Computed values

Calculations on monoclinic YPt₂B₂ (C2/c) with r²SCAN yield an elastic constant (C11) of 315 GPa, an elastic constant (C12) of 131 GPa, an elastic constant (C13) of 122 GPa, an elastic constant (C22) of 201 GPa, an elastic constant (C23) of 175 GPa and an elastic constant (C33) of 337 GPa. With r²SCAN, we obtain for orthorhombic Pd₂Bi (Cmc2₁) a permittivity at 633 nm (ε1) of -6.5 and a permittivity at 633 nm (ε2) of 19. Calculations on tetragonal MgIn₂S₄ (P4₁22) with HSE06 yield a calculated band gap of 2.05 eV. With r²SCAN+rVV10, we obtain for trigonal Y₃BiP₂ (P3̄m1) a colour CIELAB (L*) of 69, a colour CIELAB (a*) of 1, a colour CIELAB (b*) of 5 and a colour CIELAB (C*) of 5.